Computed values

Q: What does GFN1-xTB (tight binding) give for TiO2(B) (+1.2% strain applied along the [010] axis) (remark: doubtful)?
A: The effective mass of electrons is 2.51 m0.
Experiment gives unstrained TiO2 (anatase, I41/amd) an electron mass of 1 m_e (smallest effective mass, slightly oxygen-deficient).

Task: estimate the PBEsol result for Tl2Na2PBr (P4mm) (remark: doubtful: the gap is so narrow that the bands may be inverted).
Answer: effective mass of electrons 0.32 m0

Task: estimate the r2SCAN+rVV10 result for Al3B5N8 (Amm2) (at 4 GPa).
Answer: effective mass of electrons 0.57 m0

Q: What does PBEsol give for Ge3 Hf2 N8 Zr1 (No. 1)?
A: The effective mass of electrons is 1.30 m0.